Calculated properties

WS2, freestanding sheet, biaxial in-plane strain ε = -0.5%
functional: GFN1-xTB (tight binding)
strain energy Es: 0.659 meV/atom
average in-plane stress (tensile positive): -0.715 N/m

Sn2CaS3 in P-3m1, No. 164
functional: HSE06
cell volume per atom: 24 Å³/atom

InNi4Au in Cmmm, No. 65
functional: PBEsol
ΔEf: 0.0 eV per atom

Cu3AsSe4 in Pm
functional: r2SCAN
mean bond length between the Se site and its 4 nearest neighbours: 2.422 Å